Simulation summary

* In2GaBN4 [No. 156]: PET-OMAD-S (machine-learned potential) volume 12.0 Å³/atom